crystal & space group & system & theory & remark & result \\
\hline
substrate-free ZrO2 film 6 cation layers thick, cut parallel to the (100) plane of the monoclinic P21/c crystal & - & with 2 HCl taken up on each face per 28 Å² cell & LDA on r2SCAN+rVV10 geometries & not checked against measurements & surface energy (mean of both faces, relative to the crystal and free HCl at 0 K) -0.46 J/m2; energy relative to the bulk monoclinic (P21/c) phase and free HCl at 0 K -131.5 meV per cation; energy change from the bare film (per HCl taken up, negative if favorable) -1.966 eV \\
substrate-free HfO2 film 5 cation layers thick, cut parallel to the (110) plane of the monoclinic P21/c crystal & - & bare & PBEsol in Quantum ESPRESSO on r2SCAN+rVV10 geometries & not checked against measurements & surface energy (mean of both faces) 1.75 J/m2 \\
a free-standing (101) film of 5 cation layers cut from tetragonal (P42/nmc) Hf0.5Zr0.5O2 & - & indexed on a 3.6 × 3.6 × 5.2 Å cell, Hf and Zr in alternate planes, with 1 HCl taken up on each face per 45 Å² cell & PBEsol on r2SCAN+rVV10 geometries & not checked against measurements & surface energy (mean of both faces, relative to the crystal and free HCl at 0 K) 0.53 J/m2; energy relative to the bulk monoclinic (P21/c) phase and free HCl at 0 K 257.0 meV per cation; energy of the crystal that it was cut from relative to the bulk monoclinic (P21/c) phase 106.6 meV per cation; energy change from the bare film (per HCl taken up, negative if favorable) -1.921 eV \\
PtSi & Pnma & (101) surface, outer planes as cut: Si/Si/Si/Pt at depths of 0.0/0.8/1.5/1.6 Å, axes: 5.7 × 3.6 × 6.0 Å & RPBE//rev-vdW-DF2 & not checked against measurements & surface energy (at mid-range chemical potentials) 1.34 J/m2 \\
substrate-free film with 6 layers of cations cut parallel to (001) from a theta-phase Al2O3 crystal (C2/m) & - & indexed on a 11.8 × 2.9 × 5.6 Å cell, 2×1 cell, with 2 H2O taken up on each face per 34 Å² cell & r2SCAN on r2SCAN+rVV10 geometries & the same calculation in r2SCAN+rVV10 missed its lab check & surface energy (mean of both faces, relative to the crystal and free H2O at 0 K) -0.24 J/m2; energy change from the bare film (per H2O taken up, negative if favorable) -2.927 eV \\
PtAl2 & Fm-3m & (210) surface, outer planes as cut: Pt/Al2/Pt/Al2 at depths of 0.0/0.7/1.3/2.0 Å & rev-vdW-DF2 & not checked against measurements & surface energy (at mid-range chemical potentials) 1.85 J/m2; surface energy (Al-poor limit) 1.77 J/m2; surface energy (Al-rich limit) 1.92 J/m2 \\
CoSi2 & Fm-3m & (111) surface, outer planes as cut: Si/Si/Co/Si at depths of 0.0/1.5/2.3/3.1 Å & r2SCAN+rVV10//rev-vdW-DF2 & not checked against measurements & surface energy (at mid-range chemical potentials) 2.40 J/m2 \\
Rh2Si & Pnma & (100) surface, outer planes as cut: Si/Si/Rh/Rh at depths of 0.0/0.3/0.7/1.4 Å, axes: 5.5 × 3.9 × 7.4 Å & r2SCAN+rVV10//rev-vdW-DF2 & not checked against measurements & surface energy (at mid-range chemical potentials) 2.48 J/m2 \\
freestanding ZnO thin film with (0001) orientation and 2 cation layers derived from the wurtzite structure (P63mc) & - & 2×2 cell, with 2 × (F⁻ added on the positive face and H⁺ added on the negative face) per 36 Å² cell & LDA on r2SCAN+rVV10 geometries & not checked against measurements & surface energy (mean of both faces, relative to the crystal and free HF at 0 K) 0.34 J/m2; energy relative to the bulk wurtzite (P63mc) phase and free HF at 0 K 191.5 meV per cation \\
Ir & Fm-3m & (112) surface, unreconstructed, vicinal to (111) & r2SCAN+rVV10 on rescaled PBEsol geometries & not checked against measurements & surface energy 3.37 J/m2 \\
free-standing (0001) film of 4 cation layers cut from layered hexagonal (P63/mmc) GaN & - & indexed on a 3.3 × 3.3 × 4.7 Å cell, bare & r2SCAN on r2SCAN+rVV10 geometries & not checked against measurements & surface energy (mean of both faces) 0.41 J/m2; energy relative to the bulk wurtzite (P63mc) phase 619.4 meV per cation; energy of the crystal that it was cut from relative to the bulk wurtzite (P63mc) phase 498.2 meV per cation; magnitude of the difference between its faces' vacuum levels 0.03 eV \\
RhAl & Pm-3m & (100) surface, outer planes as cut: Rh/Al/Rh/Al at depths of 0.0/1.5/3.0/4.5 Å & rev-vdW-DF2 & not checked against measurements & surface energy (at mid-range chemical potentials) 3.14 J/m2; surface energy (Al-poor limit) 2.30 J/m2; surface energy (Al-rich limit) 3.97 J/m2 \\